Calculations on a surface Ru atom (bonded to 9 Ru, and to O of the adsorbate; level with the adsorbate-free surface's top heavy atom) beside intact adsorbed H2O on pristine Ru(0001) (0.99 nm⁻² coverage) with r²SCAN on r²SCAN+rVV10 geometries yield a ground-state q_Bader(Ru) of 0.10 e and a Bader charge on core-ionised Ru, counting the hole's positive charge of -0.17 e.